Cd2SnAs4 (Pnma), (101) surface, ending in Cd2As over As, from the bulk band edges / r²SCAN+rVV10 / electron affinity 4.1 eV
NiCoCr4S8 (F-43m), (310) surface, ending in half a plane of Cr2S4 over 2 S, from the bulk band edges / HSE06 hybrid DFT / electron affinity 5.2 eV
MgHg2Te3 (#9), (010) surface, Hg2Te2 termination above MgHgTe2, from the bulk band edges / r²SCAN+rVV10 / electron affinity 4.8 eV
Ca2ZnAsN (P21/m), (10-1) surface, ending in As over CaZn, from the bulk band edges / r2SCAN meta-GGA / electron affinity 2.5 eV
Cd4Te3Se (Pmm2), (100) surface, ending in Cd2Te2 over Cd2TeSe, from the bulk band edges / r²SCAN+rVV10 / electron affinity 4.6 eV
Y3Si2O8Cl (Pnma), (010) surface, ending in half a plane of YCl over O, from the bulk band edges / HSE06 hybrid DFT / electron affinity 0.8 eV
wollastonite (CaSiO3) (#2), (001) surface, O termination above Ca and SiO, from the bulk band edges / r2SCAN meta-GGA / electron affinity 0.9 eV
Mg4Se3S (Pmn21), (110) surface, ending in MgSe over MgSe and MgSe, from the bulk band edges / HSE06 hybrid DFT / electron affinity 3.0 eV
simmonsite Na2LiAlF6, (001) surface, F termination above 2 Na, from the bulk band edges / HSE06 hybrid DFT / electron affinity -0.8 eV
CsOH·3H2O (P21/c), (100) surface, ending in half a plane of H over half a plane of O, half a plane of H and 2 H, from the bulk band edges / r²SCAN+rVV10 / electron affinity 1.5 eV
CsLuCdTe3 (Cmcm), (010) surface, ending in half a plane of Cs over 2 Te, from the bulk band edges / r²SCAN+rVV10 / electron affinity 0.9 eV
hexagonal NiSe, (0001) surface, a half layer of Se termination above Ni, from the bulk band edges / r2SCAN meta-GGA / electron affinity 5.3 eV
Li2CuW2O8 (#2), (101) surface, O termination above Li, from the bulk band edges / HSE06 hybrid DFT / electron affinity 4.6 eV
Sr2Ga2S5 (#61), (001) surface, S termination above Sr, from the bulk band edges / HSE06 hybrid DFT / electron affinity 1.8 eV
TiSnS3 (#62), (001) surface, S termination above Sn, from the bulk band edges / r²SCAN+rVV10 / electron affinity 4.9 eV
Ca3Mg2Cu2As4 (P-3m1), (0001) surface, ending in Mg over As, from the bulk band edges / HSE06 hybrid DFT / electron affinity 1.8 eV
Li2MgBr4 (Cmmm), (010) surface, ending in MgBr2 over Br, from the bulk band edges / HSE06 hybrid DFT / electron affinity 1.8 eV
In3AlP4 (P-43m), (110) surface, ending in InAlP2 over P, from the bulk band edges / HSE06 hybrid DFT / electron affinity 3.8 eV
Fe2Se3S (Pm), (100) surface, ending in Se over Fe, from the bulk band edges / r2SCAN meta-GGA / electron affinity 4.6 eV
Nd2US5 (Pnma), (011) surface, ending in Nd over S, from the bulk band edges / r2SCAN meta-GGA (remark: 4f levels left out) / electron affinity 3.5 eV
La2MgVO6 (#148), (0001) surface, Mg termination above LaO3, from the bulk band edges / r²SCAN+U / electron affinity 1.2 eV
Pr(HF)(BF4)2F (#11), (100) surface, F (out of F3B) termination above F, B (out of FB), 2 F, F (out of FB), F2B (out of F3B) and Pr, from the bulk band edges / HSE06 hybrid DFT (remark: 4f levels left out) / electron affinity 2.5 eV
SbO(SO4) (#2), (010) surface, O termination above S and O, from the bulk band edges / r2SCAN meta-GGA / electron affinity 5.7 eV
AgInSeS (#9), (110) surface, Ag termination above Se, from the bulk band edges / HSE06 hybrid DFT / electron affinity 4.6 eV